Simulation summary

bare hex-La2O3(0001), ordered monolayer of the carboxylic acid C13H26O2 (R-COOH → RCOO* + H*, R = dodecyl, H* on a surface anion), 4.99 molecules/nm², 2 per cell | rev-vdW-DF2 (remark: this kind of calculation missed its lab check; such changes were mostly too negative; includes a rearrangement of the surface) | change in work function after coating, taken as the vacuum-level step with band bending neglected: -0.44 eV
wurtzite AlN (P6_3mc), Li atom occupying an Al lattice site paired with a Ga atom occupying an Al lattice site (Li_{Al}–Ga_{Al}), charge -1, spin 1/2, about Cs symmetry, nucleus: N with 3 Al at 1.82 to 1.85 Å and 1 Li at 1.95 Å, 3.31 Å from the atom with the most spin, mean of 2 alike | DD-PBE0 on HSE06 geometries | ¹⁴N isotropic hyperfine coupling constant: 2.92 MHz | dipolar hyperfine coupling T of ¹⁴N (A∥ = A_iso + 2T): 1.96 MHz | atomic spin population (Voronoi partitioning): 0.036 electrons